| compound | space group | case | method | remark | result |
|---|---|---|---|---|---|
| B1 Hf2 N1(001) surface | Cmcm | 9.5-Å-thick slab | DFT (PBEsol) | - | E_surf 2.91 J m⁻² |
| NbIrCo | P63/mmc | - | SevenNet-0 (machine-learned potential) | without LO-TO splitting | ω_max(Γ) 128 1/cm |
| Ag2 Ge1 S4 Si1 | Pmn2₁ | - | DFT (PBEsol) | - | electron band mass 0.55 m0 |
| Ir-Ni compound Ir₄Ni | I4/m | (100) face, 14.9-Å-thick slab | DFT (PBEsol) | - | D(E) averaged from about 0.2 eV below to about 0.2 eV above EF 1.283 states/eV per atom |
| La2PdAgGe2 | P-6m2 | (11-20) surface, 8.8 Å film | r²SCAN+D3(BJ)+SOC | - | vacuum work function 3.86 eV |
| NpCu₂Ge₂ (neptunium copper germanide) | I4/mmm | - | MACE-MPA-0 (machine-learned potential) | - | formation energy from the elements -0.15 eV/atom |
| MgInBr₃ (magnesium indium bromide) | Pnma | (010) face, 7.8-Å-thick slab | r²SCAN+rVV10 | doubtful: it includes the strain energy of another functional's geometry | E_surf 0.28 J m⁻² |
| CoGaGe | F-43m | (110) surface, 5.9 Å film | HSE06 hybrid DFT | doubtful | vacuum work function 4.68 eV |